Calculated properties

Crystal & Symmetry & System & Functional & Remark & Result \\
\hline
Pca2_1 HfO$_{2}$ (001) slab in vacuum (6 cation layers) & - & polar c axis, 1 HF adsorbed on each surface per 26 Å² cell, surfaces labeled by the as-cut polarization & r2SCAN on r2SCAN+rVV10 geometries & not checked against measurements; the film left that phase as it relaxed, and what it became depends on the search; sensitive to the arrangement of H & electron potential energy in vacuum outside the positive polar surface minus that outside the negative one -0.25 eV \\
amorphous In-Ga mixed oxide with a molar In-to-Ga ratio of 3:1 & - & In atom (neighbours O at 2.11, 2.12, 2.14, 2.17, 2.21 and 2.57 Å; nearest metal In at 3.22 Å; 2.6 Å from the defect) at interstitial H (charge +1; as a hydroxyl; nearest metals Ga at 2.4 Å, In at 2.6 Å, In at 2.7 Å, In at 2.8 Å and In at 3.1 Å) & LAK ΔSCF on r2SCAN geometries & not checked against measurements; a learned potential made the glass; without the cell's charged background, about 0.2 eV higher per unit of positive charge & ΔBE(In 3d) relative to the In mean in the defect-free film 0.25 eV \\
palladium silicide & P$\bar{6}$2m, No. 189 & Ti$_{\mathrm{Si}}$ defect, most stable of the symmetry-inequivalent sites, chemical-potential limits from the pure elements or the onset of spontaneous vacancies, other compounds neglected & r²SCAN & not checked against measurements & solution energy of Ti under Pd-rich conditions, relative to bulk Ti -1.55 eV; solution energy of Ti under Si-rich conditions, relative to bulk Ti 0.53 eV \\
amorphous Ga-Zn oxide (Ga:Zn = 5:1) & - & Ga atom (bonded to 5 O; to 6 O without the defect; 2.39 Å from the defect) at interstitial H (charge -1; as a hydroxyl; nearest metals Zn at 2.3 Å, Ga at 2.3 Å, Ga at 2.4 Å, Ga at 2.7 Å and Ga at 3.0 Å) & HSE06 on r2SCAN geometries & such values missed their lab check; a learned potential made the glass; metals trap two of the electrons; includes a lasting rearrangement of the glass & C_Q(⁷¹Ga) -17.5 MHz \\
a single Zr adatom at an A step (with a square microfacet) of Al(111) & - & - & RPBE & the same calculation in r2SCAN+rVV10 missed its lab check on barriers; the adatom is metastable, as it's lower once it enters or rearranges the surface & terrace hopping barrier, upper terrace 0.092 eV; ledge diffusion barrier, hopping at the foot of the step 0.252 eV; downhill hopping barrier across the step, from the upper edge 1.174 eV; ESB for a descending hop (descent transition state relative to terrace transition state) 1.082 eV; step-descent barrier by exchange, from the upper step edge 0.130 eV; ES barrier for descent by exchange, E$_{saddle}$(step) − E$_{saddle}$(terrace) 0.038 eV \\
gaseous Ge(hmds)2 & - & name: bis(bis(trimethylsilyl)amido)germanium & binary-encounter-Bethe (BEB) theory on G0W0 levels//ωB97X-D3(BJ) & not checked against measurements & electron energy at the ionization cross section maximum 68 eV \\
MFM capacitor at V = 0 (film: Pca21 HfO$_{2}$ (111), both electrodes: Ru (0001)) & - & 6 cation planes thick, hcp Ru strained to fit the film, abrupt single-domain model, polarization counted from cubic fluorite, with 1/2 N added for each outermost cation at its top interface, polarized toward the top interface, planes counted from the interface that the polarization points away from & r2SCAN+rVV10 & not checked against measurements & Bader charge averaged over the cations in cation plane 1 2.57 e; Bader charge averaged over the cations in cation plane 2 2.66 e; Bader charge averaged over the cations in cation plane 3 2.66 e; Bader charge averaged over the cations in cation plane 4 2.66 e; Bader charge averaged over the cations in cation plane 5 2.66 e; Bader charge averaged over the cations in cation plane 6 2.58 e \\
bixbyite-structure Y$_{2}$O$_{3}$(111) carrying 3.1 bridging F per square nanometre after fluorination & - & recoil ejection of O from the surface, O sitting 1.78 Å below the top atom, 4-fold coordinated to substrate Y, one run after a 12.23 eV kick straight out along the normal, lateral cell area 1.94 nm², 0 K & r2SCAN molecular dynamics & - & PE gain (t = 4.48 fs) 0.66 eV; PE gain (t = 9.16 fs) 2.02 eV; PE gain (t = 13.35 fs) 3.51 eV; PE gain (t = 19 fs) 5.38 eV; PE gain (t = 25.59 fs) 6.76 eV; PE gain (t = 31.81 fs) 7.61 eV \\
adsorbate-free NiAl(110) & - & ordered monolayer of the phosphonic acid C11H23O3P (R-PO(OH)2 → RPO3H* + ½ H2, R = undec-10-enyl), packing density 4.33 molecules/nm², 1 per supercell & rev-vdW-DF2 & this kind of calculation missed its lab check & ML thickness (top atom of uncoated substrate to top atom of film, leaving out H) 14.3 Å \\
wurtzite gallium nitride & - & nearest-neighbor Mg$_{\mathrm{Ga}}$–Zn$_{\mathrm{Ga}}$ pair, charge -1, spin 1/2, about C1 symmetry, nucleus: Ga with 4 N at 1.94 to 1.96 Å, 4.86 Å from the atom with the most spin & DD-PBE0 on HSE06 geometries & - & C$_{Q}$(⁶⁹Ga) -3.64 MHz; Voronoi atomic spin population ρ 0.004 electrons \\
amorphous In-Ga mixed oxide with a molar In-to-Ga ratio of 1:2 & - & In atom (bonded to 5 O at 2.11 to 2.18 Å), quenched structure 8, no defects & r²SCAN & such values missed their lab check, which had only other elements; a learned potential made the glass & ¹¹⁵In NMR quadrupolar coupling parameter C_Q 261 MHz; asymmetry η$_{Q}$ of the quadrupole coupling tensor 0.54 \\
oxidation of the Si–Ge bond in Si(GeH$_{3}$)$_{2}$(OH)-GeH$_{3}$ (a cluster model of SiGe) by aqueous H$_{2}$O$_{2}$ in the presence of F⁻ & - & nonconcerted oxidation, 3 additional explicit H₂O, 1 M preformed etchant complex & ωB97M-V/C-PCM//B3LYP-D4 & this method missed its lab check; ωB97M-V's barriers for Ge and SiGe are far above those from measured etch rates & Gibbs energy of activation at 25 °C taken as the largest increase from the reactants or any preceding minimum 65.9 kJ/mol; log10(k$_{Eyring}$/s⁻¹) per bond at 25 °C with 1 mol/L pre-associated etchant 1.2 \\
the intermediate in the aqueous oxidation of the Si-H bond of SiH-H on an edge of a ten-atom cage cut from silicon and capped with H, as on a (100) face (a cluster model of silicon) by H2O2 with NH3 & - & 3 further explicit waters, etchant at 1 mol/L, its parts already together, multistep oxidation; at this point: adduct & B3LYP-D4/C-PCM & - & Si–H(leaving group) distance 1.493 Å; silicon–oxygen distance in the new bond 1.912 Å; entering group–reaction centre–leaving group bond angle 90 degrees \\
α-AlF$_{3}$(01$\bar{1}$2) at its sixfold-coordinated site & - & reaction Al(CH3)3* → Al vacancy + Al(CH3)3(g) at a top Al atom (originally bonded to 6 F), 1.92 nm² supercell & RPBE//r2SCAN+rVV10 & not checked against measurements & E$_{des}$ of the etch product 1.34 eV \\
amorphous phase of CaMgSi$_{2}$O$_{6}$ & - & reaction Ca-O + NH3 → Ca-NH2 + H-O of one molecule with one Ca-O bond, lowest-lying among such bonds considered & r2SCAN+rVV10 & barely checked against measurements; a learned potential made the glass; probably about 0.2 eV too low, to judge by coupled cluster on molecules; the search is unsure in glasses with a metal; the attacked bond doesn't fully break & ΔE‡ (relative to the separated gas molecule and glass) 0.60 eV \\
pristine W(110) & - & ordered monolayer of the carboxylic acid C7HF5O2 (R-COOH → RCOO* + ½ H2, R = pentafluorophenyl), packing density 3.54 molecules/nm², 2 per supercell & optB88-vdW on rev-vdW-DF2 geometries & not checked against measurements; noisy by about 0.05 eV & work function Φ of the uncoated substrate 5.06 eV \\